the gas-phase dissociative electron attachment e⁻ + H2S → SH + H⁻; r2SCAN-D4//ωB97X-D3(BJ) (remark: not checked against measurements); thermochemical threshold energy at 0 K 3.09 eV
one Cu atom on free-standing monolayer 1H-WSe2 with two neighbouring empty Se columns; r2SCAN+rVV10 (remark: this method missed its lab check); binding energy (at its deepest site, against the free atom, positive if bound) 3.45 eV; energy relative to the free atom (at the transition state for passing through) -2.24 eV; energy relative to bulk Cu (at its deepest site) 0.68 eV; energy relative to bulk Cu (at the transition state for passing through) 1.89 eV; energy relative to an adatom on the pristine sheet (at its deepest site) -2.13 eV; energy relative to an adatom on the pristine sheet (at the transition state for passing through) -0.92 eV